{"compound": "AgCrS2", "space_group": "R3m", "system": "neutral vacancy on the silver sublattice (VAg), 28-atom supercell, referenced to the pure elements", "method": "rev-vdW-DF2", "remark": "doubtful: it includes the strain energy of another functional's geometry", "E_form [eV]": 0.29}
{"compound": "hexagonal MoTe2", "system": "neutral vacancy on the molybdenum sublattice (VMo), 24-atom supercell at +1% equibiaxial strain parallel to (0001), Mo-rich growth conditions", "method": "LDA", "remark": "doubtful: it includes the strain energy of another functional's geometry", "E_form [eV]": 2.97}
{"compound": "W2MoS4Se2", "space_group": "P3m1", "system": "neutral Se vacancy (site 1 of 2), 36-atom cell, from the pure elements", "method": "r2SCAN+rVV10", "remark": "doubtful: it includes the strain energy of another functional's geometry", "E_form [eV]": 2.71}
{"compound": "Al2S3", "space_group": "R-3c", "system": "neutral interstitial sulfur (S_i), S-rich limit, 30-atom supercell", "method": "r2SCAN", "remark": "doubtful: it includes the strain energy of another functional's geometry", "E_form [eV]": 3.38}
{"compound": "Si11C", "space_group": "Cm", "system": "neutral vacancy on the silicon sublattice (VSi) (site 2 of 11), Si-rich limit, 36-atom supercell", "method": "SevenNet-0 (machine-learned potential)", "E_form [eV]": 1.47}
{"compound": "Ga3AlN4", "space_group": "Cm", "system": "neutral N vacancy (site 3 of 4), 32-atom cell, from the pure elements", "method": "PET-OMat-S (machine-learned potential)", "E_form [eV]": 3.25}
{"compound": "CdZn3O4", "space_group": "P3m1", "system": "neutral O vacancy (site 2 of 4), 32-atom cell, from the pure elements", "method": "PBE+D3(BJ)", "remark": "doubtful: it includes the strain energy of another functional's geometry", "E_form [eV]": 4.02}
{"compound": "willemite-II Si3N4", "space_group": "I-43d", "system": "neutral N vacancy, 28-atom cell, N-rich", "method": "PBE+D3(BJ)", "remark": "doubtful: it includes the strain energy of another functional's geometry", "E_form [eV]": 5.46}
{"compound": "TaNbO5", "space_group": "Cm", "system": "neutral O vacancy (site 2 of 4), 28-atom cell, from the pure elements", "method": "r2SCAN", "remark": "doubtful: it includes the strain energy of another functional's geometry", "E_form [eV]": 6.31}
{"compound": "Ge2Si", "space_group": "P3m1", "system": "neutral germanium-on-silicon antisite defect (GeSi) (site 2 of 4), Si-rich limit, 36-atom supercell", "method": "LDA", "remark": "doubtful: it includes the strain energy of another functional's geometry", "E_form [eV]": -0.08}
{"compound": "ordered In0.25Ga0.125Al0.625N", "space_group": "P3m1", "system": "neutral vacancy on the nitrogen sublattice (VN) (site 7 of 8), 48-atom supercell, referenced to the pure elements", "method": "PET-OMat-S (machine-learned potential)", "E_form [eV]": 4.56}
{"compound": "HfZrTi2Si8", "space_group": "Cm", "system": "neutral Ti-on-Si antisite (site 2 of 6), 24-atom cell, from the pure elements", "method": "PBEsol", "E_form [eV]": 0.05}
{"compound": "MoSSe", "space_group": "P3m1", "system": "neutral Se vacancy (site 1 of 4), 36-atom cell, from the pure elements", "method": "PBE+D3(BJ)", "E_form [eV]": 2.83}
{"compound": "ordered Ba0.5Sr0.5Rh2Ge2", "space_group": "C2/m", "system": "neutral vacancy on the germanium sublattice (VGe) (site 1 of 2), 30-atom supercell, referenced to the pure elements", "method": "PET-OMat-S (machine-learned potential)", "E_form [eV]": 2.41}
{"compound": "MgSe2O5", "space_group": "Pbcn", "system": "neutral vacancy on the magnesium sublattice (VMg), 32-atom supercell, referenced to the pure elements", "method": "PBE", "remark": "doubtful: it includes the strain energy of another functional's geometry", "E_form [eV]": 8.87}
{"compound": "ordered In0.75Al0.25As0.25Sb0.75", "space_group": "R3m", "system": "neutral arsenic-on-aluminum antisite defect (AsAl), 32-atom supercell, referenced to the pure elements", "method": "PBEsol", "E_form [eV]": 0.34}